First-principles data

B2 MgSc
functional: PBEsol
electronic density of states near the Fermi level (within about 0.2 eV): 1.226 states/eV per atom
mean Fermi velocity ⟨vF⟩: 3.219 10⁵ m/s
Hill-averaged shear modulus GH: 29.51 GPa
Young's modulus (Voigt–Reuss–Hill average): 74.45 GPa
stiffness matrix element C11: 66.51 GPa
stiffness matrix element C12: 44.85 GPa

WTaSe2Te2 (space group No. 187), +1.6% uniaxial strain along [1-100], other dimensions held
functional: rev-vdW-DF2
electronic density of states near the Fermi level (within about 0.2 eV): 0.547 states/eV per atom
strain energy per atom: 2.360 meV/atom
stress along the uniaxial loading direction (positive for tension): 2.209 GPa